Computed values

Within DFT (LDA), substitutional Bi on the Se site in Hf2N2Se (Immm, #71) (1 of 5 replaced) is found to have a total spin magnetic moment of the cell of 0.949 μB and a maximum local spin moment of 0.196 μB.
A neutral H interstitial in SrPtO3 (Cmcm) (30-atom cell) was studied in DFT-r2SCAN, where its total spin magnetic moment of the cell equals 1 μB and its maximum local spin moment equals 0.285 μB.
A neutral H interstitial in Ba2NH (R3m) (28-atom cell) was studied in mBEEF, where its total spin magnetic moment of the cell equals 1 μB and its maximum local spin moment equals 0.025 μB.
A neutral La antisite on the Fe site (7-fold site) in LaFe3Ge2 (P63/mmc, #194) (36-atom supercell) was studied in HSE12 (remark: doubtful), where its total spin magnetic moment of the cell equals 45.65 μB.
Within DFT-r2SCAN, a neutral Ga vacancy defect in Sc3GaO6 (Cmc21, #36) (40-atom supercell) is found to have a total spin magnetic moment of the cell of 3 μB and a maximum local spin moment of 0.739 μB.
Within r2SCAN+D4, Na3Sr3La3O2F16 (P1, #1) (middle impurity pair) is found to have a total spin magnetic moment of the cell of 2 μB, a maximum local spin moment of 0.909 μB and a binding energy Eb of the defect pair (negative for attraction) of 0.001 eV.
A neutral B vacancy defect in PbGaBO4 (Pnma, #62) (28-atom supercell) was studied in SOGGA, where its total spin magnetic moment of the cell equals 3 μB and its maximum local spin moment equals 0.711 μB.
Bi substituting for Te in a sheet of TeSe2 (1 in 12) was studied in DFT-r2SCAN, where its total spin magnetic moment of the cell equals 1 μB and its maximum local spin moment equals 0.477 μB.
Within DFT-PBEsol, N substituting for O (site 1 of 3) in MgLa2HfO6 (P21/c) (1 in 24) is found to have a total spin magnetic moment of the cell of 1 μB and a maximum local spin moment of 0.615 μB.
Within DFT-r2SCAN, a neutral Li interstitial in Li3As (P63/mmc) (24-atom cell) (remark: doubtful: the moment doesn't fit the electron count, so bands are partly filled on this k-mesh) is found to have a total spin magnetic moment of the cell of 0.852 μB and a maximum local spin moment of 0.011 μB.
Within DFT (LDA), As substituting for O in hexagonal LiO (P63/mmc) (2.78% As) is found to have a total spin magnetic moment of the cell of 1 μB and a maximum local spin moment of 0.288 μB.
Substitutional Ga on the Sn site in SnTiO3 (P-1, #2) (1 of 6 replaced) was studied in r2SCAN+rVV10, where its total spin magnetic moment of the cell equals 1 μB and its maximum local spin moment equals 0.164 μB.
Within DFT-r2SCAN, a neutral P vacancy (site 1 of 3) in In4P3Sb (P1) (32-atom cell) (remark: doubtful: the moment doesn't fit the electron count, so bands are partly filled on this k-mesh) is found to have a total spin magnetic moment of the cell of 0.667 μB and a maximum local spin moment of 0.071 μB.
Substitutional O on the F site in Fr2NaTlF6 (Fm-3m, #225) (4.17% O doping) was studied in TASK, where its total spin magnetic moment of the cell equals 0.995 μB and its maximum local spin moment equals 0.835 μB.
A neutral Rb vacancy defect in Rb2MgMnF6 (P4/mmm, #123) (30-atom supercell) was studied in MGGAC (remark: not the ground state), where its total spin magnetic moment of the cell equals 13.98 μB and its maximum local spin moment equals 4.482 μB.
Within r2SCAN+D3(BJ), substitutional Bi on the Te site (site 4 of 4) in HgZn3Te4 (R3m, #160) (1 of 16 replaced) (remark: doubtful: the moment doesn't fit the electron count, so bands are partly filled on this k-mesh) is found to have a total spin magnetic moment of the cell of 0.556 μB and a maximum local spin moment of 0.100 μB.
Within DFT-r2SCAN, substitutional Fe on the Al site (site 2 of 3) in WAl5 (P6322, #182) (1 of 40 replaced) (remark: doubtful) is found to have a total spin magnetic moment of the cell of 3.078 μB.
Within DFT (LDA), substitutional S on the I site in H4NI phase III (1 of 8 replaced) is found to have a total spin magnetic moment of the cell of 1 μB and a maximum local spin moment of 0.747 μB.
Substitutional Ni on the Mn site in Rb2MnF5 (P4/mmm, #123) (1 of 4 replaced) was studied in DFT-r2SCAN (remark: doubtful: the moment doesn't fit the electron count, so bands are partly filled on this k-mesh), where its total spin magnetic moment of the cell equals 2.366 μB and its maximum local spin moment equals 3.375 μB.
Within DFT-PBEsol, a neutral Br vacancy defect in FrMnBr3 (P63/mmc, #194) (30-atom supercell) (remark: not the ground state) is found to have a total spin magnetic moment of the cell of 29 μB and a maximum local spin moment of 4.346 μB.
Substitutional Co on the Zr site in BaZrO3 (barium zirconium oxide) (I4/mcm, #140) (1 of 6 replaced) was studied in r2SCAN+rVV10 (remark: doubtful: the moment doesn't fit the electron count, so bands are partly filled on this k-mesh), where its total spin magnetic moment of the cell equals 4.875 μB and its maximum local spin moment equals 3.222 μB.
Within DFT-PBEsol, Ag substituting for Ta in KTaO3 (Pm-3m) (12.5% Ag) (remark: doubtful: the moment doesn't fit the electron count, so bands are partly filled on this k-mesh) is found to have a total spin magnetic moment of the cell of 0.694 μB and a maximum local spin moment of 0.164 μB.
Substitutional Sb on the Ge site in MgAg2GeS4 (Pmn21, #31) (1 of 4 replaced) was studied in DFT (LDA), where its total spin magnetic moment of the cell equals 0.921 μB and its maximum local spin moment equals 0.121 μB.
A neutral native F interstitial in elpasolite K2NaCrF6 (30-atom supercell) was studied in PBEsol+U, where its total spin magnetic moment of the cell equals 8 μB and its maximum local spin moment equals 2.781 μB.
Within SCAN+rVV10, substitutional Sc on the Zr site (next to 6 S) in Hf3Zr2S6Se4 (P3m1, #156) (1 of 6 replaced) (remark: doubtful) is found to have a total spin magnetic moment of the cell of 0.172 μB and a maximum local spin moment of 0.015 μB.
A neutral S vacancy defect (site 3 of 3) in Hf2S3Se (P3m1, #156) (24-atom supercell) was studied in rSCAN (remark: doubtful: the moment doesn't fit the electron count, so bands are partly filled on this k-mesh), where its total spin magnetic moment of the cell equals 1.072 μB and its maximum local spin moment equals 0.139 μB.
Within DFT-r2SCAN, substitutional Ag on the Pd site (site 2 of 4) in YV2Pd9 (P4/mmm, #123) (1 of 18 replaced) is found to have a total spin magnetic moment of the cell of 5.964 μB and a maximum local spin moment of 1.713 μB.
Substitutional Bi on the S site in a sheet of GdSI (1 of 12 replaced) was studied in DFT-PBEsol (remark: doubtful: the run may have ended in a false, metastable or unconverged electronic or spin state), where its total spin magnetic moment of the cell equals 85 μB.
Substitutional Sr on the Zr site (8-fold site) in Zr3GeO8 (I-42m, #121) (1 of 6 replaced) was studied in mBEEF, where its total spin magnetic moment of the cell equals 2 μB and its maximum local spin moment equals 0.335 μB.
A neutral Y vacancy in BaYF5 (P4/mmm) (28-atom cell) was studied in WC, where its total spin magnetic moment of the cell equals 3 μB and its maximum local spin moment equals 0.308 μB.
Within DFT-HSE06, Fe substituting for Ru in La5Ru3Al2 (I213) (1 in 12) is found to have a total spin magnetic moment of the cell of 2 μB and a maximum local spin moment of 2.712 μB.
Within optB88-vdW, substitutional Sb on the Si site in Co7Si (Fm-3m, #225) (1 of 4 replaced) (remark: doubtful) is found to have a total spin magnetic moment of the cell of 35 μB.